First-principles data

[optB88-vdW] cotunnite-type calcium hydride in Pnma: electron effective mass = 0.76 m_e
[GGA-PBEsol] tetragonal barium hafnium lead oxide Ba2HfPbO6 in P4/mmm, ε_biax = -0.75% in the (001) plane: ΔE vs. the undeformed cell = 1.925 meV/atom, mean biaxial stress (tension positive) = -2.518 GPa
[HSE06@PBE] ordered TlCl0.5I0.5, nanosheet, under an in-plane biaxial strain of +3%: calculated direct gap E_g,dir = 3.092 eV
[GGA-PBEsol] SnSiO4 in Cmmm, -3% biaxial strain in the (001) plane: ΔE vs. the undeformed cell = 25.97 meV/atom, mean biaxial stress (tension positive) = -14.18 GPa
[GGA-PBEsol] orthorhombic potassium yttrium nickel oxide KYNiO3 in Imm2: V/N = 12.7 Å³ per atom
[r²SCAN] Ta3CrVC5 in R3m (remark: doubtful: it includes the strain energy of another functional's geometry): formation energy = -0.51 eV per atom
[DFT-LDA] matlockite-type yttrium oxychloride (remark: without LO-TO splitting): highest Γ-point phonon frequency = 536 1/cm
[GGA-PBE] stannite copper nickel tin sulfide: V/N = 19.4 Å³ per atom